According to DFT-HSE06, Sr3IrO5 in C2/c has a maximum magnetic moment on an individual atom of 0.51 μB, a saturation magnetisation μ_0M_s of 0.00 T and a magnetic energy difference ΔE = E_other − E_FM (lowest-energy other order) of -6 meV per magnetic atom.
According to r2SCANh, Be4Ga2Ge3SiN10 in P21 has an atomic volume of 9.4 A^3/atom.
At the r2SCAN+rVV10 level, ZnGe2P2 in I41/amd shows a mass per unit volume of 4.45 g/cm3, an E_compound − E_competing phases of 52 meV atom⁻¹, an E_coh of 3.55 eV/atom and a total DOS at the Fermi energy of 0.01 per eV per atom.
At the DFT-r2SCAN level, Al7C in P21/c shows a magnetization M of 0.00 μB/atom.
According to r2SCAN+rVV10, AuGaTiS4 in C2/m has a formation energy from the elements of -0.84 eV/atom.
According to r2SCAN+U, MnFeRuO6 in Pmn21 has a modulus of elasticity in shear of 92 GPa and a Young's modulus of elasticity of 239 GPa.
According to DFT-r2SCAN, Mn3IrBe in P4mm has a maximum magnetic moment on an individual atom of 3.21 μB, a saturation magnetisation μ_0M_s of 0.00 T, a magnitude of the spin polarisation of the Fermi-level density of states of 0.00 % and a magnetic energy difference ΔE = E_other − E_FM (lowest-energy other order) of -152 meV per magnetic atom.
According to DFT-PBEsol, MgNi3Pd4 in P4/mmm has a formation energy from the elements of -0.20 eV/atom.
At the DFT-r2SCAN level, Lu2ZnO4 in Pmc21 shows a formation energy from the elements of -3.14 eV/atom.
At the DFT-r2SCAN level, the (111) surface of La8Fe4Ti4GeAsP2N12 in Pmm2 shows an E_surf of 1.30 J/m^2.
According to r2SCAN+rVV10, FeAlSb in F-43m has a maximum magnetic moment on an individual atom of 2.13 μB, a saturation magnetisation μ_0M_s of 0.00 T, a magnitude of the spin polarisation of the Fermi-level density of states of 0.00 % and a magnetic energy difference ΔE = E_other − E_FM (lowest-energy other order) of -50 meV per magnetic atom.
At the r2SCAN+U+rVV10 level, TiO2(N2O4) in P-1 shows a formation energy from the elements of -1.24 eV/atom.